DFT results

Formula, Symmetry, System, Method, Remark, Result, observed
BaLaV2O6, P4/mmm, -, r²SCAN, the magnetic order is undecided, maximum local magnetic moment 1.10 μB; magnetization 0.00 T; unsigned degree of spin polarisation at E_F 0.00 %, -
V3Mn2Si3, No. 193, -, r²SCAN, -, volume 13 Å³ per atom, -
Li4IrO4, P2/c, -, r²SCAN, -, volume 10 Å³ per atom, -
NbW3O8, No. 47, -, r²SCAN+U, -, enthalpy of formation -2.2 eV atom⁻¹, -
magnesium tetraborate, No. 63, -, G0W0 with the Bethe-Salpeter equation (from r²SCAN), -, lowest G₀W₀-BSE excitation energy at Q = 0 9.71 eV; calculated exciton binding energy E_b accounted for in the optical band gap 0.82 eV, -
ScVAsSe2, No. 12, -, r²SCAN+rVV10, -, enthalpy of formation -1.2 eV atom⁻¹, -
SnReCl6, P-3, -, r²SCAN+rVV10, -, elastic shear modulus 5 GPa; Young's modulus (Y) 13 GPa, -
CsSi, I41/acd, (100) surface, r²SCAN, may be polar, surface energy γ 0.3 J/m2, -
Hf3FeCo2N, No. 227, -, r²SCAN, -, magnetic moment 0.6 μB/atom, -
Cu3VO5, No. 11, -, r²SCAN+U, -, volume 14 Å³ per atom, -
Be3In2O4, No. 113, -, r²SCAN, -, magnetic moment 0.0 μB/atom, -
Lu2O3, R-3c, no spin, r²SCAN+U, -, enthalpy of formation -3.9 eV atom⁻¹, "Lu2O3 (C-type cubic (bixbyite), Ia-3): formation enthalpy = -1880 kJ/mol (298 K)"
BaSr2O3, P-3m1, -, HSE, -, calculated band gap E_g 4.2 eV, -
Gd3InO6, No. 148, (0001) slab, r²SCAN, may be polar, surface energy γ 1.4 J/m2, -
La2TiWS6, No. 2, -, r²SCAN+rVV10, -, enthalpy of formation -1.8 eV atom⁻¹, -
Co2NiCuBe3, No. 107, -, r²SCAN, -, enthalpy of formation -0.2 eV atom⁻¹, -
Ba5SrAuScHf2Ti2O18, Cm, -, r²SCAN, -, enthalpy of formation -3.1 eV atom⁻¹, -
ZrB8, No. 8, -, r²SCAN, -, theoretical density 3.98 g/cm^3; decomposition energy (negative if stable) 111 meV/atom; cohesion energy 6.38 eV atom⁻¹, -
Ba3(BO3)Br3, P-1, -, r²SCAN+rVV10, -, volume 24 Å³ per atom, -
SrGe2O4, No. 14, -, r²SCAN, -, theoretical density 4.38 g/cm^3; cohesion energy 5.14 eV atom⁻¹, -
TiTa3C, P21/m, -, r²SCAN, -, volume 16 Å³ per atom, -
BiTi2O5, No. 123, -, r²SCAN+U+rVV10, -, volume 14 Å³ per atom, -
BaSrRuNbO6, P63/mmc, -, r²SCAN, -, elastic shear modulus 78 GPa; Young's modulus (Y) 202 GPa, -
cadmium telluride, No. 61, -, r²SCAN+rVV10, -, magnetic moment 0.0 μB/atom, -